We ran HSE on TiPtCu in No. 187 and found that its single-crystal elastic constant C13 is 88.86 GPa, its single-crystal elastic constant C33 is 365.9 GPa, its single-crystal elastic constant C44 is 9.83 GPa, its isotropic Poisson ratio (VRH) is 0.423, its polycrystalline longitudinal sound velocity is 4.414 km s⁻¹ and its polycrystalline transverse sound velocity is 1.615 km s⁻¹.

When Sr4Sb2O in I4mm is calculated with GGA-PBEsol, the single-crystal elastic constant C13 is 25.66 GPa, the single-crystal elastic constant C33 is 56.47 GPa, the single-crystal elastic constant C44 is 24.85 GPa, the isotropic Poisson ratio (VRH) is 0.234, the polycrystalline longitudinal sound velocity is 4.018 km s⁻¹ and the polycrystalline transverse sound velocity is 2.369 km s⁻¹.

When Ti2ZrRh in P4/mmm is calculated with HSE, the single-crystal elastic constant C13 is 103.2 GPa, the single-crystal elastic constant C33 is 187.5 GPa, the single-crystal elastic constant C44 is 85.24 GPa, the isotropic Poisson ratio (VRH) is 0.340, the polycrystalline longitudinal sound velocity is 5.463 km s⁻¹ and the polycrystalline transverse sound velocity is 2.692 km s⁻¹.

We ran HSE06+D3(BJ) on Sn3Pt2S8Se2 in No. 156 and found that its single-crystal elastic constant C13 is 24.16 GPa, its single-crystal elastic constant C33 is 38.18 GPa, its single-crystal elastic constant C44 is 18.20 GPa and its isotropic Poisson ratio (VRH) is 0.238.

When NiCuAl2 in No. 123 is calculated with GGA-PBEsol, the single-crystal elastic constant C13 is 135.2 GPa, the single-crystal elastic constant C33 is 191.2 GPa, the single-crystal elastic constant C44 is 119.3 GPa, the isotropic Poisson ratio (VRH) is 0.309, the polycrystalline longitudinal sound velocity is 6.387 km s⁻¹ and the polycrystalline transverse sound velocity is 3.357 km s⁻¹.

When KTlPb2Br6 in No. 146 is calculated with GGA-PBEsol, the single-crystal elastic constant C13 is 17.79 GPa, the single-crystal elastic constant C33 is 20.39 GPa, the single-crystal elastic constant C44 is 7.30 GPa, the isotropic Poisson ratio (VRH) is 0.390, the polycrystalline longitudinal sound velocity is 2.308 km s⁻¹ and the polycrystalline transverse sound velocity is 0.979 km s⁻¹.

When Cd2InAl3O8 in No. 166 is calculated with GGA-PBEsol, the single-crystal elastic constant C13 is 114.3 GPa, the single-crystal elastic constant C33 is 359.2 GPa, the single-crystal elastic constant C44 is 55.27 GPa, the isotropic Poisson ratio (VRH) is 0.325, the polycrystalline longitudinal sound velocity is 6.651 km s⁻¹ and the polycrystalline transverse sound velocity is 3.384 km s⁻¹.

We ran GGA-PBEsol on Zr2VIn in P4/mmm and found that its single-crystal elastic constant C13 is 100.5 GPa, its single-crystal elastic constant C33 is 120.9 GPa, its single-crystal elastic constant C44 is 50.50 GPa, its direction-averaged Drude plasma frequency is 3.696 eV, its intraband plasma frequency ω_p (E ∥ ab) is 4.285 eV and its bare c-axis plasma frequency ω_p,c is 2.064 eV.

We ran GGA-PBEsol on Fe3Co4Ge2 in No. 164 and found that its single-crystal elastic constant C13 is 120.7 GPa, its single-crystal elastic constant C33 is 393.3 GPa, its single-crystal elastic constant C44 is 77.30 GPa, its largest local magnetic moment (spin contribution) is 2.781 μB, its isotropic Poisson ratio (VRH) is 0.321 and its polycrystalline longitudinal sound velocity is 6.048 km s⁻¹.

We ran HSE on VPdAl2 in P4/mmm and found that its single-crystal elastic constant C13 is 122.9 GPa, its single-crystal elastic constant C33 is 213.1 GPa, its single-crystal elastic constant C44 is 94.55 GPa, its isotropic Poisson ratio (VRH) is 0.322, its polycrystalline longitudinal sound velocity is 6.296 km s⁻¹ and its polycrystalline transverse sound velocity is 3.224 km s⁻¹.

We ran GGA-PBEsol on FrGaO2 in No. 122 and found that its single-crystal elastic constant C13 is 60.45 GPa, its single-crystal elastic constant C33 is 81.15 GPa, its single-crystal elastic constant C44 is 40.59 GPa, its isotropic Poisson ratio (VRH) is 0.321, its polycrystalline longitudinal sound velocity is 3.903 km s⁻¹ and its polycrystalline transverse sound velocity is 2.002 km s⁻¹.

When InAlO3 in No. 148 is calculated with GGA-PBEsol, the single-crystal elastic constant C13 is 117.0 GPa, the single-crystal elastic constant C33 is 317.4 GPa, the single-crystal elastic constant C44 is 81.79 GPa, the isotropic Poisson ratio (VRH) is 0.301, the polycrystalline longitudinal sound velocity is 7.323 km s⁻¹ and the polycrystalline transverse sound velocity is 3.908 km s⁻¹.